When Te4As3PI4 (P3m1) (+2.4% uniaxial strain along [1-100], other dimensions held) is calculated with r2SCAN+D3(BJ), the softest optical mode frequency at q = 0 (negative if unstable) is 53.87 cm^-1.
When ZnTe (P63mc, No. 186) (pressurized to 4 GPa) is calculated with r2SCAN, the softest optical mode frequency at q = 0 (negative if unstable) is 25.95 cm^-1.